{"compound": "FE Hf0.5Zr0.5O2 (orthorhombic, Pca21, (001) orientation) contacted on both sides by TaN(001) electrodes shorted together", "system": "8 cation planes thick, ordered alloy, rock-salt TaN strained to fit the film, abrupt single-domain model, polarization counted from cubic fluorite, at the interface that the polarization points toward", "method": "r2SCAN+rVV10", "remark": "not checked against measurements; the electrode is strained by up to 6.9%", "areal density of contacts between hafnium in the film and nitrogen in the electrode [per nm²]": 3.8, "minimum d(Hf–N) across the interface (film Hf, electrode N) [Å]": 2.28, "average Hf(film)–N(electrode) bond length [Å]": 2.29, "areal density of contacts between hafnium in the film and tantalum in the electrode [per nm²]": 13.3, "minimum d(Hf–Ta) across the interface (film Hf, electrode Ta) [Å]": 3.07, "average Hf(film)–Ta(electrode) bond length [Å]": 3.40}
{"compound": "amorphous In-Ga-Zn oxide (In:Ga:Zn = 2:1:1)", "system": "O atom (neighbours Zn at 1.98 Å (which has 4 O), In at 2.06 Å (5 O), In at 2.09 Å (6 O)), defect-free, quenched sample 2, 1 eV broadening, energy scale calibrated to ZnO's measured peak", "method": "r2SCAN with half a core hole", "remark": "not checked against measurements; a learned potential made the glass", "cross section at the 1st of 4 maxima in the O K-edge NEXAFS spectrum [Mb]": 0.91, "maximum cross-section σ_max of O K-edge absorption peak 2 of 4 [Mb]": 0.96, "maximum cross-section of the 3rd of 4 peaks in the O K-edge absorption spectrum [Mb]": 0.94, "photoabsorption cross-section σ at O K-edge peak 4 of 4 [Mb]": 0.46}
{"compound": "oxygen vacancy near the Al2O3/Si(001) interface", "system": "5.4 Å into the amorphous Al2O3 from interface 1, the upper (001) face of Si against Al2O3, at a site bonded to 4 Al", "method": "r2SCAN", "remark": "one site in one model; one charge is only metastable; the same calculation in HSE06 missed its lab check", "thermodynamic charge-state transition energy (+1/0) from the top of the silicon valence band [eV]": 1.01}
{"compound": "monoclinic P21/c ZrO2 co-doped with Ge (3.12%) and Ti (3.12%) on the cation sublattice", "system": "stress-free, one quasi-random Zr30GeTiO64 cell", "method": "LDA", "⟨ε^S⟩, static relative permittivity": 20.1, "lowest principal static dielectric constant at constant strain": 16.4, "intermediate principal static dielectric constant (strain-clamped)": 20.7, "largest principal static dielectric constant at fixed strain": 23.1}